Computed values

| Formula | Symmetry | Functional | Result |
|---|---|---|---|
| Na₃MgPd₂Cd₄ | P4/mbm | r²SCAN | density ρ 5.73 g/cm³; cohesive energy 1.99 eV atom⁻¹; N(EF) 0.318 per eV per atom |
| CaAg₂CdCl₆ | R3̄ | r2SCAN+rVV10 | density ρ 3.94 g/cm³; E_hull (compound itself excluded from the hull) 33 meV atom⁻¹; cohesive energy 3.28 eV atom⁻¹ |
| Ba₂AuH₄ | I4/mmm | r²SCAN | density ρ 5.99 g/cm³; E_hull (compound itself excluded from the hull) 19 meV atom⁻¹; cohesive energy 2.97 eV atom⁻¹; N(EF) 0.21 per eV per atom |
| NaMnBeGe2 | P4/nmm | r²SCAN | density ρ 4.52 g/cm³; cohesive energy 3.21 eV atom⁻¹; N(EF) 0.198 per eV per atom |
| CuTiS₂ | R3m | r2SCAN+rVV10 | density ρ 4.51 g/cm³; cohesive energy 4.93 eV atom⁻¹; N(EF) 0.511 per eV per atom |
| Zn2NbOCl6 | C2/m | r2SCAN+rVV10 | density ρ 3.39 g/cm³; cohesive energy 3.77 eV atom⁻¹ |
| Sr(OCN)₂ | Fdd2 | r²SCAN | density ρ 2.77 g/cm³; cohesive energy 5.87 eV atom⁻¹ |
| sodium bismuth sulfide (NaBiS₂) | R3̄m | r2SCAN+rVV10 | density ρ 5.23 g/cm³; cohesive energy 3.35 eV atom⁻¹ |
| HfTaNb₄ | P4/mmm | r²SCAN | density ρ 10.84 g/cm³; E_hull (compound itself excluded from the hull) 37 meV atom⁻¹; N(EF) 1.55 per eV per atom |
| LiPt₂S₃ | P6₃mc | r2SCAN+rVV10 | density ρ 6.97 g/cm³; cohesive energy 4.50 eV atom⁻¹ |
| schafarzikite-type zinc antimonite | - | r2SCAN+rVV10 | density ρ 5.82 g/cm³; E_hull (compound itself excluded from the hull) -10 meV atom⁻¹; cohesive energy 4.19 eV atom⁻¹ |
| BiC₂O₃ | C2/m | r2SCAN+rVV10 | density ρ 5.74 g/cm³; E_hull (compound itself excluded from the hull) 274 meV atom⁻¹; cohesive energy 5.32 eV atom⁻¹ |
| ScZrS₂ | P6₃/mmc | r²SCAN | density ρ 4.65 g/cm³; E_hull (compound itself excluded from the hull) 72 meV atom⁻¹; N(EF) 0.53 per eV per atom |
| NbMo₂Ga | P4₂/mmc | r2SCAN+rVV10 | density ρ 9.43 g/cm³; E_hull (compound itself excluded from the hull) 34 meV atom⁻¹; cohesive energy 5.68 eV atom⁻¹; N(EF) 0.50 per eV per atom |
| KBa₃Bi₄O₁₂ | Pmm2 | r²SCAN | density ρ 7.63 g/cm³; E_hull (compound itself excluded from the hull) 0 meV atom⁻¹; cohesive energy 4.34 eV atom⁻¹; N(EF) 0.12 per eV per atom |
| AuAlS₂ | R3̄m | r2SCAN+D4 | density ρ 6.25 g/cm³; E_hull (compound itself excluded from the hull) -47 meV atom⁻¹ |